Simulation summary

DFT-PBE predicts that Ti<sub>3</sub>SrBa<sub>2</sub>O<sub>9</sub> (#38) has a theoretical energy gap of 2.23 eV.
WC predicts that PdBi (#166) has a theoretical energy gap of 0.00 eV. Experiment gives PdBi (orthorhombic, Cmc21) a band gap of 0 eV (a metal, no gap).